* orthorhombic Al2GaGe2RuSc3 (Amm2): DFT-LDA average DOS within approximately ±0.2 eV of the Fermi level 0.290 states/eV per atom
* monoclinic AlGaS2Se (Cm): r2SCAN meta-GGA (remark: without LO-TO splitting) highest phonon wavenumber at q = 0 (without LO–TO splitting) 498 cm^-1
* C15 NbCo2 (Fd-3m), +2% biaxial strain in the (001) plane: HSE06 hybrid DFT average DOS within approximately ±0.2 eV of the Fermi level 0.905 states/eV per atom, energy difference ΔE with respect to the unstrained lattice 12.29 meV atom⁻¹, average in-plane normal stress (+ tensile, − compressive) 7.909 GPa
* cubic Ca4Co (Pm-3m): DFT (PBEsol) bulk modulus B 27 GPa